Simulation summary

BaAu₃Ge(100) surface in I4mm, d_slab = 9.5 Å by HSE06 → electronic density of states near the Fermi level (within about 0.2 eV) 0.379 states/eV per atom